Simulation summary

Compound, Symmetry, Functional, E_f [eV per atom]
BaSrFe2N6, Fm-3m, PBEsol, 0.28
ordered BaSe0.75Te0.25, Pmmm, LDA, -2.01